[ωB97M-V//ωB97X-D3(BJ)] gas-phase dissociation MgMe(OH)⁺ → MgMe⁺ + OH (remark: not checked against measurements): D(0 K) = 2.26 eV
[r2SCAN] amorphous indium gallium zinc oxide with an atomic ratio of In:Ga:Zn = 2:2:1, In atom (bonded to 6 O at 2.10 to 2.35 Å), non-defective cell, melt-quench realization 8 (remark: such values missed their lab check, which had only other elements; a learned potential made the glass): ¹¹⁵In NMR quadrupolar coupling parameter C_Q = -133 MHz, electric field gradient asymmetry parameter = 0.22
[r²SCAN+rVV10] a free-standing (100) film of 8 cation layers cut from rock salt (Fm-3m) MgO, 2×2 cell, with 2 × (O replaced by 2 F) on each face per 35 Å² cell (remark: not checked against measurements): tensile (+) or compressive (−) surface stress along the cell's 5.92 Å axis = -2.26 N/m, surface stress σs perpendicular to the 5.92 Å cell vector (negative if compressive) = 0.14 N/m, surface shear stress magnitude along the 5.92 Å cell vector = 0.00 N/m
[HSE06] an O vacancy with added 2 F near the interface of amorphous Al2O3 on amorphous InGaZnO4, 0.2 Å into the amorphous InGaZnO4 from interface 1 (remark: one site in one model; shallow levels aren't counted): q(EF = E_VBM), a-InGaZnO4 = 2 e, q(EF = E_CBM), a-InGaZnO4 = 0.00 e
[r2SCAN] amorphous indium gallium zinc oxide with an atomic ratio of In:Ga:Zn = 3:1:1, O atom (neighbours Ga at 1.86 Å (which has 4 O), Ga at 1.91 Å (3 O), In at 2.07 Å (5 O); 2.64 Å from the defect) at an O vacancy holding one H (charge 0; as H on metal; the missing O was bonded to 3 In and 1 Ga; nearest metals Ga at 1.6 Å, In at 2.3 Å, In at 2.5 Å, In at 3.6 Å and Ga at 3.8 Å) (remark: a learned potential made the glass; it may ionize in a larger cell; this form is never the stable one in HSE06): site-projected s spin magnetisation (PAW sphere) = 0.014 electrons, p-projected spin density integrated over the atomic PAW sphere = 0.048 electrons
[r2SCAN] wurtzite GaN with B on 16.7% of the cation sites, (0001) film at +2% biaxial strain, one quasi-random Ga40B8N48 cell (remark: the same calculation in r2SCAN+rVV10 missed its lab check): ε∞,⊥ = 5.51, ε∞,∥ = 5.50
[PBEsol] Ag2ScAl intermetallic [Fm-3m] (remark: not checked against measurements): ballistic-limit conductance per cross-sectional area, current crossing the (001) plane = 0.526 ×10¹⁵ S/m², ballistic-limit conductance per cross-sectional area, current crossing the (110) plane = 0.543 ×10¹⁵ S/m², ballistic-limit conductance per cross-sectional area, current crossing the (111) plane = 0.579 ×10¹⁵ S/m², orientation-averaged ballistic conductance per unit area = 0.552 ×10¹⁵ S/m²
[HSE06 (relaxed in HSE06)] molecular N2 trapped interstitially in an amorphous In/Ga/Zn oxide, In:Ga:Zn = 1:1:2, site: beside a void, species at charge 0: N2 molecule, metal bonds: none for one N and Zn at 2.49 Å for the other, Fermi level: CBM, reference: N2 gas (remark: a learned potential made the glass; not checked against measurements; without dispersion; one site in one model): ΔEf (charge 0) = 2.10 eV